Computed values

Formula, Symmetry, Functional, Density of states within about 0.2 eV of the Fermi level [states/eV per atom], Drude plasma energy (mean over directions) [eV], Drude plasma energy (in the basal plane) [eV], Drude plasma energy (along c) [eV], "Resistivity times mean free path, ρλ (mean over directions) [10⁻¹⁶ Ω m²]", "Resistivity times mean free path, ρλ (in the basal plane) [10⁻¹⁶ Ω m²]"
Si1 Ti1 Y1, P4/nmm, DFT-PBEsol, 1.096, 2.549, 2.815, 1.910, 17.76, 14.78